## InGaZnO<sub>4</sub> in a low-density amorphous state at 5.24 g/cm³, O atom (bonded to 3 Ga; 3.68 Å from the defect) at an O vacancy (charge +2; the missing O was bonded to 1 Ga and 3 Zn; nearest metals Zn at 1.8 Å, Ga at 2.0 Å, Zn at 2.8 Å, Zn at 2.8 Å and In at 3.5 Å)
LAK on r2SCAN geometries results
remark: such values missed their lab check; a learned potential made the glass; includes a lasting rearrangement of the glass
NQCC C_Q for ¹⁷O: 5.82 MHz

## monoclinic hafnia (No. 14), hafnium-site molybdenum, net spin 2 μB at charge -2 and 1 μB at charge -3
HSE06 results
remark: one charge is never the lowest (negative U); such energies were too low in their lab check
vertical defect-to-conduction-band transition energy, initial charge -3: 1.45 eV

## hydroxylated ZrO<sub>2</sub>(-111) in the monoclinic phase, with 4.5 bridging OH/nm², reaction O-H* + SiMe2(NMe2)2 → O-SiMe2(NMe2)* + HNMe2 (SiMe2(NMe2)2 = bis(dimethylamino)dimethylsilane), 1.33 nm² cell, gas at 10 Pa
transition-state theory on HSE06-D3(BJ)//r2SCAN+rVV10 results
remark: r2SCAN+rVV10 missed its lab check on sticking probabilities; includes a rearrangement of the surface
Arrhenius parameter E<sub>a</sub> for the rate constant from the adsorbed state at 250 °C: 1.07 eV
log10 of the rate constant from the adsorbed state in s⁻¹ at 250 °C: 3.2

## gas-phase reaction Mo(NtBu)2(NMe2)2 + NH3 → Mo(NtBu)2(NH2)(NMe2) + HNMe2
transition-state theory on ωB97M(2)//PBE0-D3(BJ) results
remark: not checked against measurements; the barrier from the reactants' complex may be much higher
base-10 logarithm of the per-molecule reaction rate in s⁻¹ at 200 °C and p(co-reactant) = 100 Pa: -3.4
base-10 logarithm of the per-molecule reaction rate in s⁻¹ at 300 °C and p(co-reactant) = 100 Pa: -2.4
base-10 logarithm of the per-molecule reaction rate in s⁻¹ at 400 °C and p(co-reactant) = 100 Pa: -1.7

## Si(111) with one H on each top Si atom, etch step (*Si)3SiH + CF2(g) → (*Si)2SiH-CF2-*Si (CF2 inserting into the Si-Si back bond), 1.15 nm² cell
transition-state theory on rev-vdW-DF2//r2SCAN+rVV10 results
remark: r2SCAN+rVV10 missed its lab check on barriers
log10 of the reaction rate per free site (s⁻¹) from the gas at 1 Torr and 25 °C: -5.9
log10 of the reaction rate per free site (s⁻¹) from the gas at 1 Torr and 250 °C: -3.0
log10 of the reaction rate per free site (s⁻¹) from the gas at 1 Torr and 600 °C: -1.3
log10(k/s⁻¹) from the adsorbed state at 25 °C: 2.6

## clean (110) surface of InP following HF adsorption to a coverage of 6.1 molecules/nm², removal of one surface atom as InF3(g), 1.47 nm² cell
RPBE//r2SCAN+rVV10 results
remark: not checked against measurements; an upper bound
minimum removal energy over the sites sampled, any ligands coming from the surface: 3.00 eV

## CHCHC(O)CHCHC_ads on molybdenum (110)
optB88-vdW//rev-vdW-DF2 results
remark: the same calculation in rev-vdW-DF2 missed its lab check
reaction energy to form it from the gases CH<sub>4</sub>, H<sub>2</sub>O and H<sub>2</sub>: 3.84 eV

## beta-silicon nitride (No. 176), interstitial carbon, charge -2, on the N site with 3 Si at 1.73 to 1.74 Å, atom: C with 1 N at 1.50 Å and 3 Si at 1.80 to 1.83 Å, part of the defect
r2SCAN results
ground-state Bader charge of C: -1.84 e

## gaseous InHF2⁻, doublet, anion of: difluorohydridoindium
ωB97X-D3(BJ) results
Hirshfeld charge of the indium atom: 0.15 e
Hirshfeld charge of the hydrogen atom: -0.20 e
Hirshfeld partial charge on each fluorine atom: -0.47 e
Hirshfeld N<sub>α</sub> − N<sub>β</sub> for the In atom: 0.76
Hirshfeld N<sub>α</sub> − N<sub>β</sub> for the H atom: 0.14
unpaired spin population on each fluorine from Hirshfeld analysis: 0.05

## rock-salt magnesium oxide, vacancy-hydrogen pair (V<sub>Mg</sub>–H<sub>i</sub>), charge +1, spin 1, about Cs symmetry, nucleus: O with 6 Mg at 2.08 to 2.14 Å, 5.11 Å from the atom with the most spin, mean of 2 alike
r2SCAN on HSE06 geometries results
remark: HSE06, which gave the structure, may spread the hole too far; in a test radical the isotropic part was over 25% off the all-electron value
a<sub>iso</sub>(¹⁷O): -1.97 MHz
axial component of the ¹⁷O hyperfine tensor, (A∥ − A<sub>iso</sub>)/2: -3.01 MHz

## ordered Hf<sub>0.5</sub>Zr<sub>0.5</sub>O<sub>2</sub> (No. 7), interstitial carbon, an ordered alloy, in the lowest form on its migration path
HSE06 results
remark: a rival form or path lies close; not checked against measurements
lowest principal value of the elastic dipole tensor for q = -2, E<sub>F</sub> = E<sub>VBM</sub> (positive = expansive): 6.1 eV
elastic dipole tensor, middle principal component, q = -2, E<sub>F</sub> at VBM, positive if the defect expands the lattice: 19.4 eV
highest principal component of the elastic dipole tensor, P<sub>max</sub> (charge state -2, Fermi level at the valence band maximum, positive for expansion of the host): 21.4 eV

## amorphous SiO<sub>2</sub> surface with an OH density of 4.1 nm⁻², bis(ethylcyclopentadienyl)ruthenium adsorbed on a full inhibitor layer of butyltrihydroxysilane (bound by Si(nBu)(OH)3 + H* → SiC4H11O2* + H2O; 2.8 per nm²), 1.45 nm² cell
transition-state theory on rev-vdW-DF2//r2SCAN+rVV10 results
remark: not checked against measurements; one patch of a glass that a learned potential made; the slab has a lower form; with estimated vibrations
Arrhenius E<sub>a</sub> for molecular desorption at 250 °C: 0.66 eV
log10(k<sub>des</sub>/s⁻¹) for molecular desorption at 150 °C: 10.4
log10(k<sub>des</sub>/s⁻¹) for molecular desorption at 250 °C: 11.9
log10(k<sub>des</sub>/s⁻¹) for molecular desorption at 350 °C: 12.9

## clean Ru(0001) surface, Al atom (in CH3Al; bonded to C, and to 3 Ru of the surface) of reacted AlHMe2 (split into CH4Al (on Ru) and CH3 (on Ru)), coverage 0.99 per nm²
r2SCAN on r2SCAN+rVV10 geometries results
remark: other products may be lower
Bader charge on Al in the ground state: 1.94 e
final-state Bader charge of Al, including the core-hole charge: 1.03 e
adsorbate Bader electron gain in the core-hole state (overstates charge transfer): 1.75

## SiI<sub>2</sub>OC(CH<sub>3</sub>)(CHC(CH<sub>3</sub>)(O))(ads) → SiIOC(CH<sub>3</sub>)(CHC(CH<sub>3</sub>)(O))(ads) + I(ads) on NiSi<sub>2</sub>(111) (Si-terminated)
harmonic transition-state theory on rev-vdW-DF2 results
remark: this method missed its lab check on barriers
log10 of the forward rate constant in s⁻¹ at 200 °C: 7.4
log10 of the forward rate constant in s⁻¹ at 300 °C: 8.3
log10 of the forward rate constant in s⁻¹ at 400 °C: 9.0
log10(k<sub>rev</sub>/s⁻¹) at 300 °C, per site at unit coverages: 5.8

## amorphous Ga-Zn oxide (Ga:Zn = 5:1), O atom (neighbours Ga at 1.77 Å (which has 4 O), Ga at 1.85 Å (4 O); 2.72 Å from the defect) at an O vacancy holding one H (charge 0; as H on metal; the missing O was bonded to 3 Ga; nearest metals Ga at 1.7 Å, Ga at 2.2 Å, Ga at 2.3 Å, Zn at 3.2 Å and Ga at 3.5 Å)
HSE06 on r2SCAN geometries results
remark: not checked against measurements; a learned potential made the glass; this form is never the stable one in HSE06
Fermi contact coupling A<sub>iso</sub> of ¹⁷O: -20.1 MHz
principal ¹⁷O hyperfine coupling constant of smallest magnitude: -12.0 MHz
principal ¹⁷O hyperfine coupling constant of intermediate magnitude: -12.0 MHz
¹⁷O hyperfine principal value (largest in magnitude): -36.3 MHz

## gaseous MoBr(CO), name: bromo(carbonyl)molybdenum
CCSD(T)//ωB97X-D3(BJ) results
remark: not checked against measurements
VIE: 8.41 eV
first adiabatic ionization energy: 7.99 eV
EA_v: 1.21 eV
adiabatic electron affinity: 1.56 eV
negative-ion vertical detachment energy: 1.86 eV

## dissociation of [Cu(HSO<sub>4</sub>)(H<sub>2</sub>O)<sub>5</sub>]⁺ into [Cu(SO<sub>4</sub>)(H<sub>2</sub>O)<sub>5</sub>] and H⁺ in aqueous solution, ligand, in any protonation state: sulfate
ωB97M-V/C-PCM//B3LYP-D4 with no outer waters and a literature proton hydration energy results
remark: the same calculation in ωB97M-V/SMD missed its lab check
ionisation constant pKa at 25 °C: -4.2

## EI fragmentation TiCl(NH<sub>2</sub>)<sub>2</sub> + e⁻ → [NH<sub>2</sub>]⁺ + TiCl(NH<sub>2</sub>) + 2e⁻ (gas phase)
CCSD(T)//ωB97X-D3(BJ) results
remark: not checked against measurements
0 K thermochemical threshold energy: 15.31 eV

## gaseous HfCl3(NiPr2), name: trichloro(diisopropylamido)hafnium
ωB97M-V//ωB97X-D3(BJ) results
energy change on structural relaxation of the cation after vertical ionization: -0.50 eV

## amorphous oxide with a metal composition of In:Ga:Zn = 1:3:6, O atom (bonded to 4 Zn at 1.98 to 2.35 Å), defect-free, quenched sample 3
LAK on r2SCAN geometries results
remark: such values missed their lab check; a learned potential made the glass; the sign means little, as η is near 1
NQCC C_Q for ¹⁷O: 2.46 MHz

## BaAg<sub>2</sub> (No. 191), r2SCAN structure
r2SCAN + Boltzmann transport with a constant relaxation time results
remark: this method missed its lab check on Hall coefficients for a constant mean free path
weak-field ordinary Hall coefficient at 295 K with the magnetic field along the a axis: -4.39 ×10⁻¹⁰ m³/C
ordinary Hall coefficient R<sub>0</sub> in the low-field limit (T = 295 K, H ∥ c, negative for electrons): -4.89 ×10⁻¹⁰ m³/C
direction-averaged ordinary low-field Hall coefficient R<sub>H</sub> at 295 K (negative for electrons): -4.55 ×10⁻¹⁰ m³/C

## isolated neutral Ar–Ag atom pair, lowest electronic state found, relative to the separate atoms
scalar-relativistic PBE0 results
remark: not checked against measurements
interaction potential at an internuclear distance of 1.2 Å: 53.25 eV
interaction potential at an internuclear distance of 1.3 Å: 35.75 eV
interaction potential at an internuclear distance of 1.4 Å: 24.00 eV
interaction potential at an internuclear distance of 1.5 Å: 16.08 eV
interaction potential at an internuclear distance of 1.6 Å: 10.77 eV
interaction potential at an internuclear distance of 1.8 Å: 4.883 eV

## CH<sub>3</sub>OH* → CH<sub>2</sub>OH* + H* on the Al-terminated θ-CuAl<sub>2</sub>(001) surface
rev-vdW-DF2 results
remark: this method missed its lab check
E<sub>TS</sub> − E<sub>IS</sub>, with the adsorbed reactant as initial state: 1.59 eV
E<sub>TS</sub> relative to the gas-phase reactant: 0.79 eV

## wurtzite aluminum nitride (No. 186), nitrogen-site carbon, net spin 1 μB at charge 0 and 0 μB at charge -1
DD-r2SCAN + one-dimensional multiphonon theory with HSE06 coupling results
remark: this level is far from its measurements; from an extrapolated curve; other routes probably dominate; near or past the s-wave limit, so it only shows fast capture; such values missed their lab check badly, and real capture can be far faster
direct multiphonon-emission cross section for valence-band hole capture at 300 K, q = -1: 7.6e-18 cm²